Computed values

With HSE06@PBE, we obtain for K2NiF4-type HfO₄Sr₂ (+1.6% (100) biaxial strain) a calculated band gap of 5.2 eV.
Calculations on AlGaS₃ in C2/m with PBE0@PBE yield a calculated band gap of 3.1 eV.
With PBE+D3(BJ), we obtain for příbramite (CuSbSe2) in Pnma (+2.4% biaxial strain in the (010) plane, other dimensions held) a calculated band gap of 0.6 eV. Experiment gives unstrained CuSbSe2 (Pnma) a band gap of 1.09 eV (approximate value).
With rev-vdW-DF2, we obtain for WReSe4 in P21/m (on the lattice of WReS4) a calculated band gap of 0.0 eV.